{"compound": "strontium yttrium tantalate", "space_group": "P21/c, No. 14", "system": "partner: Al(001), face: (1 1 -1)", "method": "r2SCAN with HSE06's edges", "n-SBH for contact with Al(001) (r2SCAN, VBM and CBM from HSE06) [eV]": 1.14, "Schottky barrier height for holes φBp against aluminum (001), calculated with r2SCAN and HSE06 band-edge positions [eV]": 4.35}
{"compound": "Ba2YNbO6", "space_group": "Fm-3m", "method": "r2SCAN with HSE06's edges", "n-SBH for contact with Al(001) (r2SCAN, VBM and CBM from HSE06) [eV]": 0.96, "Schottky barrier height for holes φBp against aluminum (001), calculated with r2SCAN and HSE06 band-edge positions [eV]": 3.54}